First-principles data

compound & symmetry & case & functional & result \\
\hline
PdPt5Ge2Si & Amm2 & -1.5% [010] uniaxial strain & r2SCAN & density of states within about 0.2 eV of the Fermi energy 0.215 states/eV per atom; E_strained − E_unstrained 1.198 meV per atom; uniaxial stress (+ tensile, − compressive) -1.622 GPa \\
Cu2SrO3 & Cmmm & pressure: 1.5 GPa & r2SCAN+SOC & density of states within about 0.2 eV of the Fermi energy 0.303 states/eV per atom \\